Simulation summary

We ran GGA-PBEsol on HfZr3C3N in R3m (+2.4% biaxial strain in the (0001) plane, other dimensions held) and found that its density of electronic states g(E) within roughly 0.2 eV on either side of the Fermi level is 0.165 states/eV per atom, its energy relative to the unstrained structure is 25.45 meV per atom and its average in-plane normal stress (+ tensile, − compressive) is 13.29 GPa. We ran rVV10 on SnReS4 in P-6m2 (at 1 GPa) and found that its density of electronic states g(E) within roughly 0.2 eV on either side of the Fermi level is 0.395 states/eV per atom. We ran AM05 on CsCl-type CuPd (-1% biaxial strain in the (001) plane) (remark: doubtful) and found that its density of electronic states g(E) within roughly 0.2 eV on either side of the Fermi level is 0.658 states/eV per atom. We ran DFT-LDA on Sn in Fm-3m (+1.2% uniaxial strain along [111]) and found that its density of electronic states g(E) within roughly 0.2 eV on either side of the Fermi level is 0.509 states/eV per atom and its mean Fermi speed is 15.70 10⁵ m/s. When CoNiTe2 in P-3m1 is calculated with GGA-PBEsol, the density of electronic states g(E) within roughly 0.2 eV on either side of the Fermi level is 0.732 states/eV per atom and the mean Fermi speed is 3.524 10⁵ m/s. When Fe2Co3Cu3 in P4mm is calculated with r2SCAN meta-GGA, the density of electronic states g(E) within roughly 0.2 eV on either side of the Fermi level is 0.644 states/eV per atom, the spin polarisation of the electronic states near the Fermi level is -60.29 % and the largest local magnetic moment (spin contribution) is 3.004 μB. When CrCdSTe in P3m1 (+1% uniaxial strain along [1-100], other dimensions held) is calculated with GGA-PBEsol, the density of electronic states g(E) within roughly 0.2 eV on either side of the Fermi level is 0.548 states/eV per atom, the mean Fermi speed is 3.490 10⁵ m/s, the spin polarisation of the electronic states near the Fermi level is 2.46 %, the largest local magnetic moment (spin contribution) is 3.207 μB, the energy relative to the unstrained structure is 0.464 meV per atom and the uniaxial stress (+ tensile, − compressive) is 0.863 GPa. When Hf2Ru3N5 in I4/mmm is calculated with GGA-PBEsol, the density of electronic states g(E) within roughly 0.2 eV on either side of the Fermi level is 0.612 states/eV per atom, the spin polarisation of the electronic states near the Fermi level is -19.39 % and the largest local magnetic moment (spin contribution) is 0.482 μB. We ran r2SCAN meta-GGA on cubic BaMoO3 (at 10 GPa) and found that its density of electronic states g(E) within roughly 0.2 eV on either side of the Fermi level is 0.353 states/eV per atom. When α-WP2 is calculated with WC, the density of electronic states g(E) within roughly 0.2 eV on either side of the Fermi level is 0.288 states/eV per atom. We ran GGA-PBE on PtRhAl4 in P4/mmm (+4.5% uniaxial strain along [100]) and found that its density of electronic states g(E) within roughly 0.2 eV on either side of the Fermi level is 0.415 states/eV per atom. We ran r2SCAN meta-GGA on MnPtTe2 in Pmma (-1% uniaxial strain along [100]) (remark: doubtful: it relaxed to a cell whose proportions differ from the given one's by over 8%) and found that its density of electronic states g(E) within roughly 0.2 eV on either side of the Fermi level is 0.559 states/eV per atom, its spin polarisation of the electronic states near the Fermi level is -14.92 %, its largest local magnetic moment (spin contribution) is 4.190 μB, its energy relative to the unstrained structure is 0.199 meV per atom and its uniaxial stress (+ tensile, − compressive) is -0.217 GPa. We ran GGA-PBEsol on Mn5FeSn2 in Amm2 and found that its density of electronic states g(E) within roughly 0.2 eV on either side of the Fermi level is 0.826 states/eV per atom, its spin polarisation of the electronic states near the Fermi level is 18.87 % and its largest local magnetic moment (spin contribution) is 1.647 μB. When MgFeO3 in R-3 (+1% biaxial strain in the (0001) plane) is calculated with GGA-PBE (remark: doubtful: the average over energy may be far from the value at the Fermi level itself, and can even change the other way), the density of electronic states g(E) within roughly 0.2 eV on either side of the Fermi level is 0.594 states/eV per atom. We ran r2SCAN meta-GGA on CuZr in Cm (+1% biaxial strain in the (001) plane, other dimensions held) and found that its density of electronic states g(E) within roughly 0.2 eV on either side of the Fermi level is 0.910 states/eV per atom, its energy relative to the unstrained structure is 2.828 meV per atom and its average in-plane normal stress (+ tensile, − compressive) is 2.648 GPa. When zinc-blende SnGe (+1.5% biaxial strain in the (001) plane) is calculated with DFT-LDA, the density of electronic states g(E) within roughly 0.2 eV on either side of the Fermi level is 0.026 states/eV per atom, the energy relative to the unstrained structure is 3.704 meV per atom and the average in-plane normal stress (+ tensile, − compressive) is 1.375 GPa.